DFT results

LiSmS2 (R-3m, #166) by DFT-r2SCAN (remark: 4f moments left out) => net magnetic moment 0.0 μB/atom